First-principles data

Task: estimate the PBEsol+DMFT result for FeNbSe2 in P21/c, no. 14.
Answer: largest local d moment surviving at long times in the paramagnet 1.618 μ_B, max. d-shell μ_inst 2.271 μ_B and m*/m_band 3.165

Q: What does PBEsol+DMFT give for the NbTa3C2N2(11-20) surface in P-6m2, no. 187 (slab thickness = 4.5 Å)?
A: The largest local d moment surviving at long times in the paramagnet is 0.181 μ_B, the max. d-shell μ_inst is 1.693 μ_B and the m*/m_band is 1.037.

Q: What does PBEsol+DMFT give for a neutral O interstitial in CoPt5 in Amm2 (36-atom cell)?
A: The largest local d moment surviving at long times in the paramagnet is 1.835 μ_B and the max. d-shell μ_inst is 1.991 μ_B.

Q: What does PBEsol+DMFT give for the (110) surface of Co8Si in I4/mmm (5.2 Å film)?
A: The largest local d moment surviving at long times in the paramagnet is 1.397 μ_B, the max. d-shell μ_inst is 1.781 μ_B and the m*/m_band is 4.089.

Task: estimate the PBEsol+DMFT result for Hf replacing Cr in rock-salt CrN (12.5% Hf substitution) (remark: not the ground state).
Answer: largest local d moment surviving at long times in the paramagnet 2.734 μ_B and max. d-shell μ_inst 2.988 μ_B

Q: What does PBEsol+DMFT give for VH4O2Cl2 in C2/m (remark: not the ground state)?
A: The largest local d moment surviving at long times in the paramagnet is 2.958 μ_B and the max. d-shell μ_inst is 3.032 μ_B.

Task: estimate the PBEsol+DMFT result for Sr2RuH6 in Fm-3m.
Answer: largest local d moment surviving at long times in the paramagnet 0.038 μ_B and max. d-shell μ_inst 1.187 μ_B

Q: What does PBEsol+DMFT give for MnCu6O8 in I4/mmm, no. 139?
A: The largest local d moment surviving at long times in the paramagnet is 4.682 μ_B and the max. d-shell μ_inst is 4.718 μ_B.

Task: estimate the PBEsol+DMFT result for the MnN(110) surface in I4/m, no. 87 (slab thickness = 5.3 Å).
Answer: largest local d moment surviving at long times in the paramagnet 1.023 μ_B, max. d-shell μ_inst 2.240 μ_B and m*/m_band 2.060

Q: What does PBEsol+DMFT give for the NiPd3Sb8(0001) surface in R-3, no. 148 (slab thickness = 7.4 Å)?
A: The largest local d moment surviving at long times in the paramagnet is 0.045 μ_B, the max. d-shell μ_inst is 0.966 μ_B and the m*/m_band is 1.034.

Task: estimate the PBEsol+DMFT result for a (001)-oriented slab of FeF2 (t ≈ 10 Å, outermost F atoms replaced with Br).
Answer: largest local d moment surviving at long times in the paramagnet 3.914 μ_B and max. d-shell μ_inst 3.928 μ_B

Q: What does PBEsol+DMFT give for C replacing Zn in LN-type TiZnO3 (1-in-8 replacement)?
A: The largest local d moment surviving at long times in the paramagnet is 0.565 μ_B and the max. d-shell μ_inst is 1.283 μ_B.

Task: estimate the PBEsol+DMFT result for Fe5Sb4 in I4/m, no. 87.
Answer: largest local d moment surviving at long times in the paramagnet 1.722 μ_B and max. d-shell μ_inst 2.272 μ_B

Q: What does PBEsol+DMFT give for the Sn2Nb(001) surface in I4/mmm, no. 139 (slab thickness = 4.6 Å)?
A: The largest local d moment surviving at long times in the paramagnet is 0.354 μ_B, the max. d-shell μ_inst is 1.828 μ_B and the m*/m_band is 1.177.

Q: What does PBEsol+DMFT give for Cu3Nb2O8 in P-1 (remark: not the ground state)?
A: The largest local d moment surviving at long times in the paramagnet is 0.931 μ_B and the max. d-shell μ_inst is 0.980 μ_B.

Task: estimate the PBEsol+DMFT result for a (100)-oriented slab of CoIr3 (around 8 Å in thickness).
Answer: largest local d moment surviving at long times in the paramagnet 1.133 μ_B, max. d-shell μ_inst 1.746 μ_B and m*/m_band 1.593